Calculated properties

MACE-MPA-0 (machine-learned potential) predicts that Cu3Au-type TiIr3 (-1% (111) biaxial strain) has a lowest optical phonon at the zone centre (negative if imaginary) of 125.7 cm⁻¹.